Calculated properties

glassy InGaZnO4, Ga atom (bonded to 4 O; 3.68 Å from the defect) at an O vacancy (charge +2; the missing O was bonded to 2 In and 1 Ga; nearest metals In at 2.3 Å, Ga at 2.9 Å, In at 3.0 Å, Ga at 3.7 Å and Ga at 3.8 Å) by LAK on r2SCAN geometries (remark: such values missed their lab check; a learned potential made the glass) → quadrupole coupling C_Q of ⁷¹Ga -9.6 MHz